Crystal  System  Theory  Remark  Work function of the uncoated surface [eV]
bare Cu(111) substrate  ordered monolayer of the thiol C7H8S (R-SH → RS* + ½ H2, R = benzyl), 4.55 molecules per nm², 2 per cell  rev-vdW-DF2  not checked against measurements  5.07